Calculated properties

Task: estimate the GGA-PBEsol result for polar orthorhombic (Pca21) Hf0.5Zr0.5O2 with Be on 3.12% of the cation sites and compensating vacancies on 1.56% of the O sites ((111) film at 0% biaxial strain, one quasi-random Zr16Hf15BeO63 cell) (remark: not checked against measurements).
Answer: lattice constant a 5.238 Å, lattice constant b 5.040 Å and lattice constant c 5.069 Å